First-principles data

Crystal & Symmetry & Method & Result \\
\hline
CuKLa2S3Te & Cmcm, #63 & HSE06 & computed band gap E_g 1.3 eV \\
Ga6S7 & P-3m1, #164 & r2SCAN & ρ_calc 3.73 g/cm³; cohesion energy 3.66 eV atom⁻¹ \\
LiNaSe2Zn & Amm2, #38 & r2SCAN & heat of formation -1.1 eV atom⁻¹ \\
LiPd2Ti & P4/mmm, #123 & r2SCAN & ρ_calc 7.67 g/cm³; decomposition energy ΔE_d (compound minus competing phases) 6 meV/atom; cohesion energy 4.15 eV atom⁻¹; DOS at the Fermi level 0.73 per eV per atom \\
Al2TeZn & P4/mmm, #123 & r2SCAN+rVV10 & heat of formation 0.3 eV atom⁻¹ \\
HfO9P2Zn2 & I4cm, #108 & HSE06, on the structure from r2SCAN, of the electrons alone, at long wavelengths & birefringence at the HSE06 level 0.038; HSE06 refractive index 1.685 \\
CHfNNb & P4/mmm, #123 & PBE & ρ_calc 10.69 g/cm³; decomposition energy ΔE_d (compound minus competing phases) 33 meV/atom; cohesion energy 7.72 eV atom⁻¹; DOS at the Fermi level 0.37 per eV per atom \\
Tl2Ag2ThTe4 & C2/m & r2SCAN+rVV10 & modulus of volume elasticity 36 GPa; elastic shear modulus 17 GPa; Young modulus 43 GPa \\